compound; space group; system; functional; remark; result
vitreous Si₂N₂O; -; reaction Si-O + HCl → Si-Cl + H-O of one molecule with one Si-O bond, attack at the Si of one SiO3N1 unit, 1.63 Å bond picked for low saddle-point energy, leaving O shared by 2 Si with a bridging angle of 122°; transition-state theory on r2SCAN+rVV10; "not checked against measurements; a learned potential made the glass; the attacked bond doesn't fully break; no tunnelling or back reaction"; "base-10 logarithm of the ZPE-inclusive rate prefactor in s⁻¹ at 25 °C 13.9; log10 of the first-order rate constant in s⁻¹ at 400 °C for a molecule adjacent to the bond 6.9; log10 per-bond rate (s⁻¹, equilibrated with 1 bar of gas, 400 °C) -0.6; base-10 logarithm of the ZPE-inclusive rate prefactor in s⁻¹ at 400 °C 13.3; log10 of the first-order rate constant in s⁻¹ at 900 °C for a molecule adjacent to the bond 9.5; log10 per-bond rate (s⁻¹, equilibrated with 1 bar of gas, 900 °C) 2.1"
(101) surface of α-cristobalite SiO₂ with a single-silanol density of 4.9 nm⁻²; -; "N atom (in C4H15HfN2O3Si; bonded to 2 C, Si and Hf) of the adsorbed product of the step Hf-O-H* + SiH(NMe2)3 → Hf-O-SiH(NMe2)2* + HNMe2 (earlier: HfCl4 binds at O-H and loses Cl as HCl, then H2O replaces the grafted group's Cl with OH, releasing HCl (three times)), surface concentration Γ = 0.61 nm⁻²"; r2SCAN on r2SCAN+rVV10 geometries; the product may have lower forms; "ground-state QTAIM charge of N -1.52 e; Bader atomic charge q(N) in the core-hole final state, hole charge counted -1.33 e; extra electrons in the adsorbate's Bader volumes with the core hole relative to the ground state (overestimate of charge transfer) 0.12"
MgCu2; Fd-3m; -; PBEsol + Boltzmann transport; the same calculation in r2SCAN missed its lab check; "λ_mfp at 295 K, from ρλ/ρe-ph 18.3 nm; λe (current-weighted, T = 295 K) 20.2 nm"
amorphous Al2O3 with 7.2 OH per nm²; -; reaction O-H* + Ru(cymene)(chd) → O-Ru(cymene)(chd·H)* (Ru(cymene)(chd) = (1,3-cyclohexadiene)(p-cymene)ruthenium), 1.11 nm² cell; rev-vdW-DF2//r2SCAN+rVV10; "not checked against measurements; one patch of a glass that a learned potential made; the slab has a lower form"; ΔE_rxn (separated reactants → adsorbed products) -0.38 eV
a-HfO₂ (6.7 OH/nm²); -; Zr atom (bonded to 4 Cl, and to 2 O of the surface) of intact adsorbed ZrCl4, surface concentration Γ = 0.84 nm⁻²; PBEsol ΔSCF on r2SCAN+rVV10 geometries; "not checked against measurements; one small patch, and a learned potential made the glass; a bond of the surface opens; less sure for a transition metal in a compound"; zirconium 3d5/2 core-electron binding energy shift (ΔCEBE) from Zr bonded to 4 Cl in gaseous ZrCl₄ -2.61 eV
S adatom defect in free-standing monolayer WSe₂ (2H phase); -; -; r2SCAN+rVV10; "the same atoms are lower as another defect; not checked against measurements"; charge-neutral formation energy, α-S reference 1.44 eV
amorphous InGaZnO4; -; "O atom (bonded to 2 In and 1 Ga; 3.96 Å from the defect) at an O vacancy holding one H (charge -1; as H on metal; the missing O was bonded to 2 Ga and 1 Zn; nearest metals Ga at 1.9 Å, Zn at 2.1 Å, Ga at 2.7 Å, Ga at 3.1 Å and Zn at 3.4 Å)"; r2SCAN; "such values missed their lab check; a learned potential made the glass; it may ionize in a larger cell; metals trap two of the electrons, and in HSE06 such forms are almost never as stable as charge +1"; "C_Q (e²qQ/h) of ¹⁷O 3.98 MHz; ηQ 0.52"
an interstitial O2 molecule in amorphous In-Ga-Zn oxide (In:Ga:Zn = 1:4:1); -; at a site beside a void where it rests at charge 0 as a triplet O2 molecule, with O bonded to no metal, and O bonded to no metal; HSE06 (relaxed in HSE06); "a learned potential made the glass; not checked against measurements, and a related check on crystals missed; one site in one model"; correlation energy U including structural relaxation 0.00 eV
zinc-blende GeSi; F-43m; Mn on Si's site; HSE06; "a charge may not be stable; this method missed its lab check"; lowest charge state that is stable -2 e
free-standing (111) slab of polar orthorhombic (Pca21) ZrO₂ with 5 cation layers; -; polar axis ∥ c, biaxial strain ε = +1.5%, uncapped; r2SCAN+rVV10; "not checked against measurements; includes the effect of the field from its faces' net charge"; "surface excess stress per side of the slab, parallel to the 7.28 Å cell axis (negative if compressive) 2.25 N/m; surface excess stress per side of the slab, at right angles to the 7.28 Å cell axis (negative if compressive) 1.05 N/m; magnitude of the excess shear force per unit length per face along the 7.28 Å cell edge 0.17 N/m"
two-atom system of uncharged Mo and Bi in free space; -; spin treatment: unrestricted, state: lowest found; scalar-relativistic r2SCAN; -; "number of spin-up minus spin-down electrons with the atoms 0.4 Å apart 1; number of spin-up minus spin-down electrons with the atoms 0.45 Å apart 3; number of spin-up minus spin-down electrons with the atoms 0.6 Å apart 1; number of spin-up minus spin-down electrons with the atoms 0.7 Å apart 1; number of spin-up minus spin-down electrons with the atoms 0.8 Å apart 1; number of spin-up minus spin-down electrons with the atoms 0.9 Å apart 1"
the gas-phase reaction InCl2(OEt) → InCl2(OH) + C2H4; -; -; ωB97M-V//PBE0-D3(BJ); not checked against measurements; "ΔH^‡(298 K), single step 252.8 kJ mol⁻¹; Gibbs free energy of activation at 298 K and 1 bar (one step) 252 kJ mol⁻¹; Gibbs free energy of activation at 500 K and 1 bar (one step) 251 kJ mol⁻¹; Gibbs free energy of activation at 700 K and 1 bar (one step) 250 kJ mol⁻¹"
AlCl₂* → AlCl* + Cl* on the Al-terminated Al₃Ta(110) surface; -; -; RPBE//rev-vdW-DF2; -; Ea from the adsorbed reactant 0.48 eV
SiGe (F-43m) with Bi on 3.12% of the Si sites (7.3×10²⁰ cm⁻³); -; ordered alloy, periodic array of neutral dopants, at the undoped r2SCAN lattice, no spin-orbit coupling; TASK on r2SCAN geometries; not checked against measurements; EF relative to the CB edge (undoped host, equal number of excess electrons, jellium countercharge) 0.239 eV
H adatom on Mo(321) precovered with 16.2 Si atoms per nm²; -; supercell area of 1.11 nm²; rev-vdW-DF2; this method missed its lab check on clean surfaces; "energy of formation from H₂(g) -0.17 eV; adsorption energy difference from the bare surface (positive if weaker) 0.60 eV"
amorphous multicomponent oxide with In, Ga and Zn cations in a mole ratio of 2:1:2; -; "O atom (bonded to 2 Ga and 1 Zn; 3.21 Å from the defect) at an O vacancy (charge 0; the missing O was bonded to 1 In, 1 Ga and 2 Zn; nearest metals Zn at 1.6 Å, Ga at 1.8 Å, Zn at 1.8 Å, In at 2.9 Å and Zn at 3.4 Å)"; LAK on r2SCAN geometries; "such values missed their lab check; a learned potential made the glass"; C_Q (e²qQ/h) of ¹⁷O 5.31 MHz
H at an interstitial site in amorphous In-Zn oxide (In:Zn = 1:3 at. ratio); -; 153-atom model no. 5, EF = E_CBM, chemical potential from ½H₂; HSE06 (relaxed in HSE06); "a learned potential made the glass; not checked against measurements"; "defect formation energy at the lowest-energy site, q = +1 -1.27 eV; formation energy of the charge -1 defect at its most stable site, with only hydrides counted in the -1 state 1.14 eV; E_form at the most stable site (OH beside 2 trapped e⁻, q = -1) 0.31 eV"
SiH₂Cl₂ adsorbate on NiSi₂(111), Si-terminated; -; -; rev-vdW-DF2; this method missed its lab check; "Ead (negative = bound) -0.36 eV; ΔEf (vs. HCl(g), SiH₄(g), H₂(g)) -1.95 eV"
ruthenium (Ru); No. 194; substitutional Si solute on the Ru site at the (0001) growth fault (I1); r2SCAN; -; "QTAIM charge of Si in the site adjacent to the fault plane 0.29 e; dNN(Si), site closest to fault plane 2.652 angstrom; QTAIM charge of Si at a site remote from the fault 0.35 e; shortest interatomic distance to Si at a site far from the fault 2.627 angstrom; relaxation volume far from the fault -1.0 Å3"
w-aluminum nitride; -; pair made of Si at the Al position and an Al-site vacancy, charge -2, atom: Si with 4 N at 1.68 to 1.81 Å, part of the defect; PBEsol ΔSCF on r2SCAN geometries; "such values missed their lab check; the frozen core may make Si's shifts 10 to 20% too large"; Si 2p BE shift referenced to the silicon-on-aluminum defect with charge +1 -1.72 eV
regular Ge-O bond near the interface of GeO2 on Ge(001); -; 1.4 Å into the amorphous GeO2 from interface 1, total charge 0, reaction: Ge-O + HF → Ge-F + H-O; r2SCAN + transition-state theory with a kT/h prefactor; "one path at one site in one model; may include a change elsewhere in the stack; the bonds that change differ from those named; more than one step, with one saddle converged; not checked against measurements"; "decadic logarithm of the ZPVE-corrected rate constant of the reverse reaction in s⁻¹ at 125 °C 6.0; decadic logarithm of the ZPVE-corrected rate constant of the reverse reaction in s⁻¹ at 400 °C 9.1"
clean (2 × 1) Si(001) surface; -; band of the Ge-H stretch of GeH bonded to three Si (one mode per cell) at the reacting site after the step AsH3(g) → AsH2* + H* (at neighbouring atoms of two dimers in one row (bare Ge and bare Ge)), 2.4 nm² surface cell; PBEsol; "not checked against measurements; the product may have lower forms"; absolute IR intensity A per cell (E-field perpendicular to the surface) 7.9 km/mol
amorphous In-Ga-Zn oxide (In:Ga:Zn = 4:2:3); -; "In atom (bonded to 6 O; 3.67 Å from the defect) at an O vacancy holding one H (charge -1; as H on metal; the missing O was bonded to 2 In and 1 Zn; nearest metals In at 1.7 Å, In at 2.1 Å, Zn at 2.1 Å, In at 3.4 Å and In at 3.5 Å)"; r2SCAN; "such values missed their lab check, which had only other elements; a learned potential made the glass; metals trap two of the electrons, and in HSE06 such forms are almost never as stable as charge +1; the sign means little, as η is near 1"; "¹¹⁵In nuclear quadrupole coupling constant (C_Q) 91 MHz; ηQ 0.91"
gas-phase reaction BH2N(C(CH3)(NCH3))(CH3) → CH3NC(CH3)NCH2 + BH3; -; -; r2SCAN-D4//PBE0-D3(BJ); not checked against measurements; reaction enthalpy ΔrH at T = 298 K 279.6 kJ mol⁻¹